According to r2SCAN meta-GGA, La2N2S (space group C2/m, No. 12) (temperature: 300) has a r2SCAN Boltzmann-transport lattice thermal conductivity κl along the best-conducting direction at 300 K of 7.19 W/m-K, a direction-averaged phonon thermal conductivity of the isotopically pure crystal at 300 K from the Boltzmann transport equation with r2SCAN of 6.23 W/m-K, a Γ_4ph/Γ_total of heat-carrying phonons at 300 K (r2SCAN, BTE) of 6.3 %, a Λ50 at 300 K (phonon BTE, r2SCAN) of 28.1 nm, a BTE-calculated LTC along the a axis at 300 K using r2SCAN of 7.14 W/m-K and a κph(300 K) parallel to b from the Peierls–Boltzmann equation at the r²SCAN level of 6.94 W/m-K.
According to HSE06 hybrid DFT, Zn3In2Se6 (space group R3, No. 146) has a heat of formation of -0.8 eV/atom.
According to r2SCAN meta-GGA, Th2Mn2C3 (space group C2/m, No. 12) has a calculated density of 9.73 g cm⁻³, an E_hull (compound itself excluded from the hull) of 74 meV per atom, a cohesive energy (E_coh) of 6.15 eV/atom and a density of states at the Fermi level of 0.35 per eV per atom.
At the rev-vdW-DF2 level, HoO(NO3) (space group Aem2, No. 39) shows a volume of 12 Å³/atom.
According to r2SCAN meta-GGA, the (010) surface of BaSnO2 (space group P21/c) has a specific surface energy of 0.2 J/m2.
According to r2SCAN meta-GGA, Sm3AuO6 (space group P-1, No. 2) has a heat of formation of -2.9 eV/atom.
At the r2SCAN+rVV10, for the best-conducting or the mean polarisation level, Ba3Rh2In2 (space group Pbcm, No. 57) (remark: above a zero of ε1 at 4.82 eV that is too damped to count) shows an energy ħω_pl of the lowest plasma resonance (highest-conductivity or mean polarisation) of 9.59 eV.
At the HSE06, on the structure from r2SCAN+rVV10 level, Bi2Ge2S5 (space group P-3m1, No. 164) shows an ε∞ (HSE06) of 15.13.
According to HSE06, on the structure from r2SCAN+U, of the electrons alone, at long wavelengths, Ni2Mn3O8 (space group C2/m) has a refractive index from the HSE06 hybrid functional of 2.486 and a Δn (HSE06) of 0.382.
At the HISS level, Ca3Ga2N4 (space group C2/c, No. 15) shows a calculated HISS band gap of 3.91 eV and a calculated excess of the smallest direct bandgap over the fundamental bandgap at the HISS level of 0.00 eV.
At the r2SCAN meta-GGA level, the (10-1) surface of Mn13Fe2 (space group P-1) shows a WF of 3.6 eV.
According to HSE06 hybrid DFT, NaCu3O2 (space group Ibam, No. 72) has a HSE06 BTE lattice thermal conductivity κL in the best-conducting direction at 300 K of 8.23 W/m-K.
According to HSE06 hybrid DFT, YSb3Te6 (space group P2_1/m, No. 11) has a calculated band gap Eg of 0.7 eV.
According to r2SCAN meta-GGA, the (110) Ba6Mg23 surface (space group Fm-3m, No. 225) has a specific surface energy of 0.6 J/m2.
According to r2SCAN with the gap of HSE06, with independent particles, strontium oxyorthosilicate (Sr3SiO5) (space group P4/ncc, No. 130) has a largest principal value of the long-wavelength refractive index n∞ of 1.76 and an oscillator energy in the single-oscillator model of refractive index dispersion of 11.6 eV.
At the HSE06 hybrid DFT level, La3Cu3Sb4 (space group I-43d) shows a magnetic moment per atom of 0.0 μB/atom.